Simulation summary

Task: estimate the DFT (r2SCAN) result for SmAgS2 (P43212).
Answer: ΔH_f -1.5 eV atom⁻¹